Computed values

Task: estimate the r2SCAN+rVV10 result for the reaction In-O + NH3 → In-NH2 + H-O of one molecule with one In-O bond in In$_2$O$_3$ glass (at one 2.24 Å bond picked as typical, with the attacked In bonded to 6 O, and the leaving O to 4 In at angles of 99°, 100° and 103° to the bond, in the product) (remark: a learned potential made the glass; other bonds change too; the attacked bond doesn't fully break).
Answer: distance between the attacked In and the leaving O 2.22 Å, distance between the attacked In and the N of the molecule 2.22 Å, distance between the N of the molecule and the transferred H 3.20 Å and distance between the leaving O and the transferred H 1.04 Å